DFT results

gallium monophosphide (GaP), (V_Ga–S_P) defect complex, charge -2, atom: P with 3 Ga at 2.31 to 2.32 Å, 2.1 Å from the defect; PBEsol ΔSCF on r²SCAN geometries (remark: such values missed their lab check, which had only other elements; one k-point can split like atoms by about 0.3 eV); P 2p core-level shift relative to the perfect crystal: -1.29 eV